First-principles data

| Crystal | Space group | Case | Theory | Computed band-gap energy [eV] | experiment |
|---|---|---|---|---|---|
| rock salt LiI | - | uniaxial strain ε = -2% along [001] | revPBE | 4.4 | unstrained LiI (NaCl structure, Fm-3m): band gap 6.1 eV |
| K2Te | Fm-3m | -1% uniaxial strain along [001] | HSE06@PBE | 2.9 | - |
| ZnBeS2 | P-4m2 | - | PBEsol | 2.9 | - |
| KTaO3 | Pm-3m | -3.6% biaxial strain in the (001) plane, other dimensions held | WC | 2.2 | unstrained KTaO3 (perovskite, Pm-3m): band gap 3.6 eV |